## SiH2Cl2* dissociation to SiH2Cl* + Cl* over Br-precovered (8.8 nm⁻²), Si-terminated C54-TiSi2(111), 1.36 nm² of surface per periodic cell
harmonic transition-state theory on optB88-vdW//rev-vdW-DF2 results
remark: the same calculation in rev-vdW-DF2 missed its lab check on clean surfaces' barriers; the layer has a lower arrangement that the search missed; the surface itself rearranges; counts from the reactant's rearranged layer; the top may be too high, as its layer is in a higher form than the reactant's; the search may have missed a lower arrangement of the layer; may include a further rebuilding of the surface; the layer is metastable; only an estimate, as no saddle converged
log₁₀ of the reaction probability per gas-surface collision at 300 °C, without blocking by the layer: -26.9

## surface reaction MoO2Cl2_ads → MoO2Cl_ads + Cl_ads on Mo(110) with 5.3 × 10¹⁴ cm⁻² of preadsorbed Cl, 1.12 nm² of surface per periodic cell
harmonic transition-state theory on rev-vdW-DF2 results
remark: this method missed its lab check on clean surfaces' barriers; the layer rearranges into a higher form than its reference, and a lower one may exist; may be too fast, as any rise to the separated fragments isn't counted
log₁₀ of the reaction probability per gas-surface collision at 300 °C, without blocking by the layer: 0.0

## reaction Ru(cymene)(chd)* → Ru(cyclo[C(C(CH3)2)CHCHC(CH3)CHCH])(chd)* + H* on Ru(0001) precovered with 5.7 NH per nm², 1.59 nm² cell, chd: 1,3-cyclohexadiene, cymene: p-cymene
harmonic transition-state theory on optB88-vdW//rev-vdW-DF2 results
remark: the same calculation in rev-vdW-DF2 missed its lab check on clean surfaces' barriers; the barrier may be too high, as the path starts above the reactants' lowest state; any barrier to entering the layer is left out; may be too fast, as any rise to the separated fragments isn't counted
log₁₀ of the reaction probability per gas-surface collision at 300 °C, without blocking by the layer: -2.0

## the reaction NH3* → NH2* + H* on Ir(111) precovered with 13.6 F per nm², 1.03 nm² cell
harmonic transition-state theory on RPBE//rev-vdW-DF2 results
remark: any barrier to entering the layer is left out
log₁₀ of the reaction probability per gas-surface collision at 300 °C, without blocking by the layer: -4.1

## the reaction AlH(CH3)2* → AlH(CH3)* + CH3* on Al-terminated θ-CuAl2(001) precovered with 21.9 Cu per nm², 1.46 nm² cell
harmonic transition-state theory on RPBE//rev-vdW-DF2 results
remark: the layer has a lower arrangement that the search missed; the surface itself rearranges; counts from the reactant's rearranged layer; the top may be too high, as its layer is in a higher form than the reactant's; the layer is metastable
log10 of the reactive sticking coefficient at 300 °C: -2.1

## CH3CH2OH* dissociation to CH3CHOH* + H* on Cl/Rh(111) with 6.0 Cl atoms/nm², 1.01 nm² of surface per periodic cell
harmonic transition-state theory on optB88-vdW//rev-vdW-DF2 results
remark: the same calculation in rev-vdW-DF2 missed its lab check on clean surfaces' barriers; any barrier to entering the layer is left out
log₁₀ of the reaction probability per gas-surface collision at 300 °C, without blocking by the layer: -3.2